DFT results

We ran r²SCAN+rVV10 on VYSe$_{4}$ (space group P$\bar{1}$, #2) and found that its volume is 27.5 Å³ per atom. When RuRhBa$_{2}$O$_{6}$ (space group C2/m, #12) is calculated with DFT-r2SCAN, the mean Bader charge (Ba) is 1.60 e, the mean Bader charge (Rh) is 1.47 e, the mean Bader charge (Ru) is 2.01 e and the mean Bader charge (O) is -1.11 e. We ran DFT-r2SCAN on AlIn$_{2}$ZnBa (space group I$\bar{4}$m2, #119) and found that its field gradient Vzz (Al) is -1.76 ×10²¹ V/m², its field gradient's asymmetry (Al) is 0.00, its quadrupole coupling size (Al) is 6.22 MHz and its highest NQR line (Al) is 1.87 MHz. We ran DFT-r2SCAN on NiCoMg$_{2}$As$_{2}$ (space group Ibam, #72) and found that its field gradient Vzz (As) is -6.35 ×10²¹ V/m², its field gradient's asymmetry (As) is 0.15, its quadrupole coupling size (As) is 47.8 MHz and its highest NQR line (As) is 24.0 MHz. We ran DFT-r2SCAN on TiNb5C6 (space group C2/m) and found that its unscreened plasma energy of free electrons is 6.32 eV, its least unscreened plasma energy over polarisations is 5.99 eV, its lowest plasmon is 23.53 eV, its sunlight absorbed by an opaque piece is 41 %, its daylight through a 10 nm film is 42 % and its width of hyperbolic range is 0.00 eV. When ordered La$_{2}$AgGa$_{0.5}$Al$_{0.5}$ (space group R$\bar{3}$m, #166) is calculated with DFT-r2SCAN, the nearest neighbours (La–Ag) is 3.22 Å, the nearest neighbours (La–Ga) is 3.23 Å and the nearest neighbours (La–Al) is 3.34 Å. When MnAuAl2 (space group P4/mmm) is calculated with DFT-r2SCAN, the colour CIELAB (L*) is 82, the colour CIELAB (a*) is 2, the colour CIELAB (b*) is 1 and the colour CIELAB (C*) is 2. When SrNiSi (space group P21/c) is calculated with DFT-r2SCAN, the elastic constant (C46) is -4.5 GPa.